Simulation summary

We ran DFT-PBEsol on tetragonal Pt3Ni3VSi2 (space group I-4m2) (6 GPa) and found that its density of states N(E) averaged over approximately E_F ± 0.2 eV is 0.467 states/eV per atom.
When alpha-MoB2 (space group P6/mmm) is calculated with WC, the density of states N(E) averaged over approximately E_F ± 0.2 eV is 0.492 states/eV per atom and the Fermi-surface average of v_F is 6.456 10⁵ m/s.
When hexagonal Fe4PtNi (space group P6/mmm) is calculated with DFT-PBEsol, the density of states N(E) averaged over approximately E_F ± 0.2 eV is 1.260 states/eV per atom, the spin polarisation in the vicinity of the Fermi level is 34.19 %, the maximum local spin moment is 1.833 Bohr magnetons and the orbital moment m_orb of the most strongly magnetic element is 0.045 Bohr magnetons.
We ran MS1 on W2TiTe6 (space group P-6m2) and found that its density of states N(E) averaged over approximately E_F ± 0.2 eV is 0.172 states/eV per atom.
When tetragonal Hg2PbSiAs4 (space group I-42m) is calculated with WC, the density of states N(E) averaged over approximately E_F ± 0.2 eV is 0.230 states/eV per atom.
We ran DFT (r2SCAN) on tetragonal TiIr (space group P4/mmm) (+0.8% strain applied along the [110] axis) and found that its density of states N(E) averaged over approximately E_F ± 0.2 eV is 0.884 states/eV per atom, its Fermi-surface average of v_F is 4.467 10⁵ m/s, its strain energy E_s is 0.656 meV/atom and its uniaxial stress (tension positive) is 1.505 GPa.
When monoclinic NbMoW5 (space group Cm) is calculated with DFT (LDA), the density of states N(E) averaged over approximately E_F ± 0.2 eV is 0.426 states/eV per atom.
When monoclinic Ti4Mo3 (space group Cm) (15 GPa) is calculated with hybrid DFT (HSE06), the density of states N(E) averaged over approximately E_F ± 0.2 eV is 0.721 states/eV per atom.
When Pd (under biaxial strain of +1.5% in the (111) plane, other dimensions fixed) is calculated with LAK, the density of states N(E) averaged over approximately E_F ± 0.2 eV is 2.413 states/eV per atom, the Fermi-surface average of v_F is 2.503 10⁵ m/s, the strain energy E_s is 6.492 meV/atom and the direction-averaged in-plane stress σ_ip (positive for tension) is 3.923 GPa.
We ran rSCAN on AlB2-type YSi2 (+3.38% shear deformation between [1-100] and [11-20]) and found that its density of states N(E) averaged over approximately E_F ± 0.2 eV is 0.538 states/eV per atom and its Fermi-surface average of v_F is 7.285 10⁵ m/s.
When VRuFeIn (space group F-43m) (on the lattice of TaRuFeIn) is calculated with DFT (r2SCAN) (remark: doubtful: the cells may be in different spin or electronic states, so their differences needn't come from the stated change), the density of states N(E) averaged over approximately E_F ± 0.2 eV is 0.901 states/eV per atom, the isotropic shear modulus μ (Hill approximation) is 29.89 GPa, the VRH-averaged elastic modulus E is 83.74 GPa, the stiffness matrix element C11 is 150.4 GPa, the stiffness matrix element C12 is 136.0 GPa and the stiffness matrix element C44 is 68.91 GPa.
We ran DFT (r2SCAN) on monoclinic Zr2PtNiSi4 (space group Pm) (under biaxial strain of +3% in the (100) plane, other dimensions fixed) and found that its density of states N(E) averaged over approximately E_F ± 0.2 eV is 0.503 states/eV per atom, its strain energy E_s is 26.16 meV/atom and its direction-averaged in-plane stress σ_ip (positive for tension) is 8.291 GPa.